Simulation summary

Sn₂In₂Cu in C2/c | DFT-PBEsol | bulk modulus K: 58 GPa
AuPd₅Sr₈ in I4̄ | PET-MAD-S 1.6 (machine-learned potential) | bulk modulus K: 36 GPa
Au₂Pd₇ in C2/m | PET-OMAD-S (machine-learned potential) | bulk modulus K: 176 GPa
wurtzite aluminium antimonide | DFT-PBEsol | bulk modulus K: 54 GPa; vs observed: AlSb (zincblende, F-43m): bulk modulus = 58.2 GPa